Simulation summary

1. clean MgO(100) slab, In atom (bonded to 3 C, and to O of the surface) of intact adsorbed InMe3, coverage 0.71 × 10¹⁴ cm⁻²: r2SCAN+rVV10 shortest bond length In-C 2.19 Å, longest bond length In-C 2.20 Å, bond length In-O (to the surface) 2.30 Å, height above the adsorbate-free surface's top heavy atom 2.4 Å
2. gaseous (3-dimethylaminopropyl)dimethylindium (InMe2(dmp)), In atom (bonded to 3 C and N), free molecule: r2SCAN+rVV10 shortest bond length In-C 2.18 Å, longest bond length In-C 2.20 Å, bond length In-N 2.41 Å
3. bare Cu(111), In atom (in C6H15InN; bonded to 2 C, and to 3 Cu of the surface) of reacted (3-dimethylaminopropyl)dimethylindium (split into C6H15InN (on Cu) and CH3 (on Cu)), coverage 1.14 per nm²: r2SCAN+rVV10 (remark: other products may be lower) shortest bond length In-C 2.19 Å, longest bond length In-C 2.23 Å, shortest bond length In-Cu (to the surface) 2.55 Å, longest bond length In-Cu (to the surface) 2.90 Å, height above the adsorbate-free surface's top heavy atom 2.2 Å
4. alpha-quartz SiO2(0001) bearing 9.7 geminal silanol groups per square nanometer, In atom (bonded to 3 C, and to O of the surface) of intact adsorbed InMe3, coverage 0.70 × 10¹⁴ cm⁻²: r2SCAN+rVV10 shortest bond length In-C 2.16 Å, longest bond length In-C 2.21 Å, bond length In-O (to the surface) 2.42 Å, height above the adsorbate-free surface's top heavy atom 2.1 Å
5. hydroxyl-terminated α-Al2O3(0001) at a bridging OH coverage of 15.3 nm⁻², In atom (bonded to 3 C, and to O of the surface) of intact adsorbed InEt3, coverage 0.73 × 10¹⁴ cm⁻²: r2SCAN+rVV10 shortest bond length In-C 2.21 Å, longest bond length In-C 2.22 Å, bond length In-O (to the surface) 2.34 Å, height above the adsorbate-free surface's top heavy atom 2.4 Å
6. surface-fluorinated (-111)-oriented monoclinic HfO2 (fluorine areal density 18.3 nm⁻²), In atom (in C2H6In; bonded to 2 C, and to 2 F of the surface) of reacted InMe3 (split into C2H6In (on F) and CH3 (on Hf)), coverage 0.76 × 10¹⁴ cm⁻²: r2SCAN+rVV10 (remark: the surface is metastable, as it has a lower form; other products may be lower) shortest bond length In-C 2.12 Å, longest bond length In-C 2.13 Å, shortest bond length In-F (to the surface) 2.26 Å, longest bond length In-F (to the surface) 2.27 Å, height above the adsorbate-free surface's top heavy atom 1.4 Å